Calculated properties

At the r2SCAN+rVV10 with HSE06 band edges level, t-ZrO2(001) deposited on SrO(100), lattice match 2 shows a valence band discontinuity ΔEv (positive if higher in ZrO2) of -2.23 eV and a conduction band discontinuity ΔEc (positive if higher in ZrO2) of -1.31 eV.